DFT results

amorphous InGaZnO4 of low density (4.75 g/cm³), Zn atom (bonded to 5 O; 3.71 Å from the defect) at an O vacancy (charge 0; the missing O was bonded to 1 In and 2 Ga; nearest metals In at 1.6 Å, Ga at 1.6 Å, Ga at 2.5 Å, Ga at 3.3 Å and Ga at 3.6 Å); r²SCAN (remark: not checked against measurements; a learned potential made the glass; includes a lasting rearrangement of the glass; with the core hole its sign may differ); Zn 1s XPS binding energy shift (initial-state approximation) referenced to the mean of all Zn sites in the defect-free film -0.11 eV; defect-induced initial-state shift in the Zn 1s binding energy of the same atom -0.07 eV